Simulation summary

W3MoGeSi7 [Pmm2], neutral Si vacancy (site 4 of 5), 24-atom cell; DFT-r2SCAN; D(E) averaged from about 0.4 eV below to about 0.4 eV above E_F 0.327 states/eV per atom